Simulation summary

Calculations on pseudomorphic Ti/Al(110) with r2SCAN+rVV10 in VASP (remark: this method missed its lab check on wetting) yield a cohesive energy per atom of the first monolayer on the substrate, including film–substrate bonding, vs. free atoms (positive = bound) of 4.56 eV and a ΔE$_{bury}$ per atom (first ML beneath one substrate layer) of -1.09 eV.
With rev-vdW-DF2, we obtain for pseudomorphic Ni/Ag(111) (remark: the same calculation in r2SCAN+rVV10 missed its lab check on wetting; the program warned about an electronic state) a cohesive energy per atom of the first monolayer on the substrate, including film–substrate bonding, vs. free atoms (positive = bound) of 3.77 eV.
With rev-vdW-DF2, we obtain for pseudomorphic Pt on bare TaC(100) (remark: the same calculation in r2SCAN+rVV10 missed its lab check on wetting; the program warned about an electronic state) a cohesive energy per atom of the first monolayer on the substrate, including film–substrate bonding, vs. free atoms (positive = bound) of 5.46 eV.
With PBEsol, we obtain for pseudomorphic Nb on Ag(111) (remark: the same calculation in r2SCAN+rVV10 missed its lab check on wetting; the program warned about an electronic state) a cohesive energy per atom of the first monolayer on the substrate, including film–substrate bonding, vs. free atoms (positive = bound) of 6.59 eV.
Calculations on pseudomorphic Pd/Nb(110) with r2SCAN+rVV10 (remark: this method missed its lab check on wetting) yield a cohesive energy per atom of the first monolayer on the substrate, including film–substrate bonding, vs. free atoms (positive = bound) of 5.36 eV and a ΔE$_{bury}$ per atom (first ML beneath one substrate layer) of 0.76 eV.
Calculations on pseudomorphic Pt on Mg(0001) with rev-vdW-DF2 (remark: the same calculation in r2SCAN+rVV10 missed its lab check on wetting; the program warned about an electronic state) yield a cohesive energy per atom of the first monolayer on the substrate, including film–substrate bonding, vs. free atoms (positive = bound) of 5.89 eV.
With rev-vdW-DF2, we obtain for pseudomorphic vanadium on a bare TiC (100) surface (remark: the same calculation in r2SCAN+rVV10 missed its lab check on wetting; the program warned about an electronic state) a cohesive energy per atom of the first monolayer on the substrate, including film–substrate bonding, vs. free atoms (positive = bound) of 4.58 eV.
Calculations on pseudomorphic Nb/W(110) with rev-vdW-DF2 (remark: the same calculation in r2SCAN+rVV10 missed its lab check on wetting; the program warned about an electronic state) yield a cohesive energy per atom of the first monolayer on the substrate, including film–substrate bonding, vs. free atoms (positive = bound) of 7.89 eV.
With PBEsol, we obtain for pseudomorphic V/Rh(111) (remark: the same calculation in r2SCAN+rVV10 missed its lab check on wetting; the program warned about an electronic state) a cohesive energy per atom of the first monolayer on the substrate, including film–substrate bonding, vs. free atoms (positive = bound) of 6.02 eV.
With r2SCAN+rVV10, we obtain for pseudomorphic Co on Mo(100) (remark: this method missed its lab check on wetting; the slab's magnetism may be an artefact) a cohesive energy per atom of the first monolayer on the substrate, including film–substrate bonding, vs. free atoms (positive = bound) of 5.20 eV and a ΔE$_{bury}$ per atom (first ML beneath one substrate layer) of 0.76 eV.
With rev-vdW-DF2, we obtain for pseudomorphic Pb/Zr(0001) (remark: the same calculation in r2SCAN+rVV10 missed its lab check on wetting; the program warned about an electronic state) a cohesive energy per atom of the first monolayer on the substrate, including film–substrate bonding, vs. free atoms (positive = bound) of 3.86 eV.
With RPBE, we obtain for pseudomorphic Pd on bare TiC(100) (remark: the same calculation in r2SCAN+rVV10 missed its lab check on wetting) a cohesive energy per atom of the first monolayer on the substrate, including film–substrate bonding, vs. free atoms (positive = bound) of 3.04 eV.
With PBEsol, we obtain for a pseudomorphic V film on the bare Ta-terminated θ-TaN(0001) surface (remark: the same calculation in r2SCAN+rVV10 missed its lab check on wetting; the program warned about an electronic state; a layer relaxed to another structure in this method) a cohesive energy per atom of the first monolayer on the substrate, including film–substrate bonding, vs. free atoms (positive = bound) of 5.72 eV.
With RPBE, we obtain for pseudomorphic Pd/Zr(0001) (remark: the same calculation in r2SCAN+rVV10 missed its lab check on wetting; the slab's magnetism may be an artefact) a cohesive energy per atom of the first monolayer on the substrate, including film–substrate bonding, vs. free atoms (positive = bound) of 4.25 eV and a ΔE$_{bury}$ per atom (first ML beneath one substrate layer) of 0.51 eV.